Calculated properties

| Crystal | Space group | System | Method | Remark | Formation energy [eV per atom] |
|---|---|---|---|---|---|
| La2MgN3 | Immm | - | HSE06 | - | -0.8 |
| BaCu4Se3 | Cmcm | - | GGA-PBEsol | - | -0.6 |
| Ti4PbC2Se | P-6m2 | - | GGA-PBEsol | - | -0.9 |
| SrPdSb | P63/mmc | - | PBEsol+SOC | doubtful: it includes the strain energy of another functional's geometry | -0.9 |
| SnC14Si | R3m | - | GGA-PBEsol | - | 0.6 |
| WRu6Ti5 | Cmmm | - | r2SCAN-L | doubtful: it includes the strain energy of another functional's geometry | -0.6 |
| TiNb2Mo4 | R3m | - | HSE06 | - | 0.3 |
| Al6N3PAs2 | P3m1 | - | r²SCAN | - | -0.7 |
| InAl2Ga2P3As2 | Cm | - | OFR2 | doubtful: it includes the strain energy of another functional's geometry | -0.5 |
| TaPtS2Te2 | P2/m | - | rev-vdW-DF2 | - | -0.5 |
| TiCr5Ga2 | P-4m2 | - | r²SCAN | - | 0.1 |
| Ag3Pd5 | C2/m | C2/m atomic arrangement with 54% mixed pairs | HSE06 | doubtful: it includes the strain energy of another functional's geometry | -0.1 |
| UPd4Al | F-43m | - | rMS-RPBEl | doubtful: a missing or small moment may come from starting with too little spin, or none | -0.3 |
| Pb6CdSnS8 | P2/m | - | r²SCAN | - | -0.6 |
| La4GeP2Se | Imma | - | PET-OMat-S (machine-learned potential) | - | -1.5 |
| La3In2Ga | P-3m1 | - | HSE06 | - | -0.6 |
| Sn4As3P | Pm-3m | - | GGA-PBEsol | - | -0.1 |
| WTiSi2C4 | P3m1 | P3m1 atomic arrangement with 10% mixed pairs | LDA | doubtful: it includes the strain energy of another functional's geometry | 0.0 |
| RbTlZn2As2 | P-3m1 | - | HSE06 | doubtful: it includes the strain energy of another functional's geometry | -0.3 |
| Ti5Fe4Au | P4/mmm | - | GGA-PBEsol | - | -0.5 |
| YCrGa5 | P4/mmm | ferromagnetic order | GGA-PBEsol | - | -0.3 |
| HfAl2Ta6C6 | Immm | - | r²SCAN | - | -0.4 |
| Ga2SeS | R3m | R3m atomic arrangement with 50% mixed pairs | MACE-MPA-0+D3(BJ) (machine-learned potential) | - | -0.7 |
| CrTa2CN2 | I4/mmm | - | r²SCAN | doubtful | -0.8 |